With GGA-PBEsol, we obtain for the cesium potassium palladium hydride CsKPdH2 (R3m, no. 160) a calculated electronic band gap of 2.00 eV. Calculations on ZrS3 (zirconium trisulfide) (P21/m, no. 11) (under uniaxial strain of -1% in the [100] direction) with LDA yield a calculated electronic band gap of 0.83 eV. In the lab, unstrained ZrS3 (monoclinic, P21/m) shows an optical gap of 2.17 eV (single crystal, optical transmission). Calculations on PdPtNi2GeSi (P4mm) (-2.4% uniaxial strain along [110]) with SG4 yield a calculated electronic band gap of 0.00 eV. With HSE, we obtain for TaNbMoRh intermetallic (F-43m, no. 216) a calculated electronic band gap of 0.00 eV. With HSE, we obtain for Na3H2F (Immm, no. 71) (under an applied pressure of 1.5 GPa) a calculated electronic band gap of 4.99 eV. Calculations on GeTiO3 (P21/m) with HSE03 yield a calculated electronic band gap of 3.19 eV. Calculations on ordered AlAs0.2Sb0.8 (R3m, no. 160) (under uniaxial strain of +3% in the [1-100] direction) with HSE yield a calculated electronic band gap of 0.90 eV. With HISS, we obtain for HfZr2S2Se4 (P3m1) (at 6 GPa) a calculated electronic band gap of 0.81 eV.